ωB97M-V without VV10//ωB97X-D3(BJ) gives gaseous CF3COMe (name: 1,1,1-trifluoroacetone) a dipole moment μ of 2.70 D and a mean static electronic polarisability of 6.44 Å^3.
ωB97M-V//ωB97X-D3(BJ) gives gaseous IrOI2 (name: diiodooxoiridium) (remark: not checked against measurements; probably a little low, as the bonds to iodine come out too short) an EA_v of 2.71 eV and a vertical detachment energy of the anion of 3.44 eV.